| formula | case | functional | remark | n_defect for a 10% reduction in κ_L at 300 K [cm⁻³] | n_defect for a 50% reduction in κ_L at 300 K [cm⁻³] |
|---|---|---|---|---|---|
| cubic indium oxide | C interstitial (C_i), charge state +4, free-carrier scattering neglected | HSE06 (partly with r2SCAN force constants) + T-matrix and Boltzmann transport | the same calculation in r2SCAN missed its lab check on dopants that give free carriers; the defect's scattering is probably a little low | 1.4e+19 | 2.5e+20 |
| zinc-blende gallium arsenide | Ni substitutional on Ga (Ni_Ga), neutral defect with 3 unpaired electrons | PBEsol (partly with r2SCAN force constants) + T-matrix and Boltzmann transport | the same calculation in r2SCAN missed its lab check; leaves out scattering by the defect's spin or reorientation; from a small supercell, whose images affect the defect strongly; sensitive to a small gap between the defect's levels | 4.1e+19 | 6.3e+20 |